Simulation summary

Task: estimate the r²SCAN result for ScMg₂Ni₆B₂P in R3̄m, #166.
Answer: shear modulus 85 GPa and Young's modulus 218 GPa

Q: What does r²SCAN give for Li₃PtPb in R3m, #160?
A: The energy of formation is -0.47 eV/atom.

Task: estimate the r2SCAN+U result for MnF2 in Fd-3m.
Answer: computed least direct gap 4.53 eV
Measurements on MnF2 (rutile, P42/mnm) find a band gap of 9.0 eV.

Task: estimate the PBE result for LuCl3 in Immm.
Answer: net moment 0.00 μB/atom

Q: What does HSE06 give for Sr₃GeO₄(O₂) in P4̄2m, #111?
A: The volume is 16.1 Å³/atom.

Q: What does r2SCAN+rVV10 give for Hf₃Sn₂Se₈ in R3̄m, #166?
A: The computed excess of a free layer's least direct gap over its band gap is 0.00 eV, the depth of a free layer's highest filled level below the vacuum's is 5.16 eV, the step in the vacuum level across a free layer is 0.00 eV, the computed excess of a free layer's band gap over the crystal's is 0.88 eV and the net moment of a free layer is 0 μB per nm².

Q: What does r2SCANh give for ScAlN₂ in R3̄m, #166?
A: The volume is 9.8 Å³/atom.

Q: What does r²SCAN give for Li2Fe5S8 in I-4m2?
A: The computed band gap is 0.26 eV.